Simulation summary

According to harmonic transition-state theory on RPBE//rev-vdW-DF2, N(CH3)2 loss from Al(CH2CHCH2)(N(CH3)2)* to give Al(CH2CHCH2)* + N(CH3)2* on Ni2Al3(10-11) (Al-terminated) has a base-10 logarithm of the forward reaction rate constant in s⁻¹ at 200 °C of 5.2, a base-10 logarithm of the forward reaction rate constant in s⁻¹ at 300 °C of 6.6, a base-10 logarithm of the forward reaction rate constant in s⁻¹ at 400 °C of 7.6 and a lg(k_rev/s⁻¹) at 300 °C, site-normalised, unit coverages of 7.0.

According to PBEsol on HSE06 geometries, a nearest-neighbor La_Zr–Ta_Hf pair in HfZrO4 (space group Pc) (polar orthorhombic phase, Hf and Zr in alternate (001) planes, charge +1, spin 1/2, about C1 symmetry, nucleus: O with 2 Zr at 2.03 to 2.18 Å and 1 Hf at 2.13 Å, 4.56 Å from the atom with the most spin) (remark: a lower, rearranged state exists) has an isotropic hyperfine interaction with the oxygen-17 nucleus of -1.84 MHz, an anisotropic ¹⁷O hyperfine coupling constant b (A∥ = a + 2b) of -5.35 MHz, an eQV_zz/h at the ¹⁷O nucleus of 0.98 MHz and a site spin magnetisation (Voronoi-cell integration) of 0.034 electrons.

At the r2SCAN level, interstitial H near the HfO2/Ge(001) interface (0.2 Å into the Ge from interface 1, the upper (001) face of Ge against HfO2, bonded to 1 O at charge +1, bonded to 1 O at charge -1) (remark: one site in one model; one charge is only metastable; includes a wider rearrangement of the stack; the H stays a proton, with its electrons on the stack's own atoms; the same calculation in HSE06 missed its lab check) shows a +1/-1 CTL with respect to the VBM of Ge of 0.83 eV.

According to r2SCAN ΔSCF on HSE06 geometries, an O atom (bonded to 3 Al at 1.76 to 1.82 Å; 2.6 Å from the defect's centre; 2.9 Å into the amorphous Al2O3 from the interface) at an O vacancy (charge 0; 5.2 Å into the amorphous Al2O3 from the interface) in a stack of bilayer of a-Al2O3 on top of a-SiO2 (remark: atoms' shifts narrowly missed their lab check; one small model of the interface) has an O 1s CLS vs. mean BE inside defect-free a-Al2O3 of 0.62 eV.

At the RPBE//rev-vdW-DF2 level, SiHI2 adsorbed on (100)-oriented, Co/Si-terminated CoSi after prior adsorption of 5.1 I atoms per nm² (periodic surface cell of 1.17 square nanometres) (remark: the same calculation in rev-vdW-DF2 missed its lab check on clean surfaces; the layer rearranges into a higher form than its reference, and a lower one may exist; the search may have missed a lower arrangement of the layer) shows a formation energy E_f with respect to gaseous HI, SiH4 and H2 of 0.34 eV and a shift in adsorption energy vs. the clean surface (positive if weaker) of 2.82 eV.

According to PBEsol, the step along [0001] on the (10-10) surface of Co (space group P63/mmc) (unreconstructed, terrace ending in a close pair of planes, one layer high, from the vicinal (2-1-10) surface with terraces 3.7 Å wide, lowest-energy edge termination in PBEsol, whose least coordinated atom is Co with 7 neighbours) has a reduction in step energy per period due to relaxation of 52 meV, an excess broken bonds over the flat terrace per repeat unit of the step edge (bond length ≤ 2.92 Å) of 3, a step-edge repeat length of 3.96 Å and a height of the surface step of 2.13 Å.

According to HSE06 on r2SCAN+rVV10 geometries, t-phase Hf0.75Zr0.25O2 (P42/nmc) with 6.25% Gd (cation-site basis) and 1.56% compensating O vacancies (O-site basis) (fully relaxed, single Hf23Zr7Gd2O63 SQS) (remark: not checked against measurements; 4f levels left out) has a theoretical VBM–CBM gap (counting any defect levels) of 5.82 eV.

At the r2SCAN level, HfB2 (space group P6/mmm) (AlB2-type phase, under pure shear stress on (0001) along [1-100]) (remark: not checked against measurements; approximate; only a few wavevectors were tested) shows a σ_true at first loss of stability (by phonon softening) of 43.4 GPa and an engineering shear strain γ at first instability of 24.1 %.

According to r2SCAN ΔSCF on r2SCAN+rVV10 geometries, a surface Hf atom (bonded to 6 O, and to F of the adsorbate; 1.1 Å below the adsorbate-free surface's top heavy atom; Hf-O 1.92 to 2.62 Å, Hf-adsorbate F 2.31 Å) beside reacted hexafluorobutadiene (split into C4F4 (on Hf and O) and 2 × F (on Hf)) on bare (001) surface of monoclinic HfO2 (θ = 0.95 nm⁻²) (remark: its lab check passed, but had no case like this; the surface is metastable, as it has a lower form; its calibration, in a metal, may not carry over; other products may be lower; less sure for a transition metal in a compound) has a Hf 4f7/2 BE (vs. E_vac of the adsorbate-free surface, one-point calibration to experiment) of 22.31 eV.

According to r2SCAN, dissolved Li in ZrB2 (space group P6/mmm) (Δμ_i ≤ 0 and vacancy E_f ≥ 0 as the only bounds on the rich limits, no limits from other compounds) (remark: not checked against measurements; may not be converged with the cell's size; this route is in doubt) has a Q_int (equilibrium, Zr-rich, from the most stable site) of 3.85 eV and a Q_int (equilibrium, B-rich, from the most stable site) of 7.05 eV.

According to PBEsol, an anatase TiO2/HfO2 (001) superlattice (2:1 layering, zero stress, C2/c, ideal-anatase axes labelled a ≤ b, monodomain at 0 K, strain held fixed) (remark: the same calculation in r2SCAN+rVV10 missed its lab check) has a dielectric constant perpendicular to the layers from a finite difference between ±1 MV/cm of 21.3, a field-induced out-of-plane polarization at 1 MV/cm of 1.80 μC cm⁻² and an energy stored per unit volume at 1 MV/cm along the layer normal of 0.90 J/cm³.

At the r2SCAN level, a nearest-neighbor Sb_Si–Si_i pair in diamond cubic Si (spin-polarized, total moment 0 μB at charge state +1 and 1 μB at charge state 0, not the lowest-energy structure but a metastable one at charge state +1) (remark: it has rearranged away from the named sites; one charge would lose its carrier to a band) shows a mass-weighted displacement ΔQ between charge states +1 and 0 of 1.24 amu^½ Å and a maximum displacement of any atom between the q = +1 and q = 0 geometries of 0.08 Å.

At the ωB97M-V//r2SCAN+rVV10 level, the reaction Pb* + 2 F* + 2 Si(CH3)3(OCH3)(g) → Pb vacancy + Pb(OCH3)2(g) + 2 SiF(CH3)3(g) at a top Pb atom (originally bonded to 7 F) on (111) surface of β-PbF2 (in-plane supercell area: 1.35 nm2) (remark: r2SCAN+rVV10 missed its lab check on which materials etch; may include a rearrangement of the surface; the vacancy's form may be peculiar to r2SCAN+rVV10) shows an overall reaction energy per atom removed of 2.90 eV.

According to LC-ωPBE-D3(BJ)/SMD//B3LYP-D4, the splitting of Si(OSiH3)3-OSiH3 (model cluster for SiO2) at its Si–O bond by aqueous HF with two etchant molecules taking part (3 more waters included explicitly, 1 mol dm⁻³ etchant with its components already associated, proceeds associatively) (remark: this method missed its lab check) has a relative free energy of the product complex (PC) at 25 °C, with the sum of the isolated reactants set to zero of 34.7 kJ mol⁻¹.

At the r2SCAN+rVV10 level, Ti(OiPr)4 adsorbed on bare Pt(111) (molecular adsorbate, areal density 0.60 nm⁻²) (remark: this method missed its lab check; the program warned about an electronic state) shows an energy of adsorption, negative when adsorption is favorable of -2.59 eV.

At the optB88-vdW//rev-vdW-DF2 level, the elementary step Si2Cl6* → SiCl2SiCl3* + Cl* on the Si termination of NiSi2(111) at 15.6 nm⁻² Ni precoverage (periodic surface cell of 1.15 square nanometres) (remark: the same calculation in rev-vdW-DF2 missed its lab check on clean surfaces' barriers; the saddle is mainly another motion than the bond's breaking) shows an activation energy (E_a) relative to the adsorbed reactant state of 0.20 eV and an E_a,app (from the gas-phase reactant) of -0.89 eV.